Computed values

## Mn4N in P-43m
revPBE results
density of states within about 0.2 eV of the Fermi level: 1.242 states/eV per atom